First-principles data

| formula | symmetry | system | functional | remark | hole effective mass mh* harmonically averaged over directions [m_0] |
|---|---|---|---|---|---|
| trigonal In4GaScN6 | No. 143 | lattice fixed to that of In4GaAlN6 | r2SCAN | - | 0.498 |
| Ac2SiI2 | P-3m1 | -1% biaxial strain in the (0001) plane | rev-vdW-DF2 | doubtful: the gap is so narrow that the bands may be inverted | 0.357 |
| WMoO6 | R3m | -1.5% biaxial strain in the (0001) plane, other dimensions held | PBEsol | doubtful | 1.666 |
| monoclinic Hf4Te3Se5 | No. 6 | - | r2SCAN | - | 0.206 |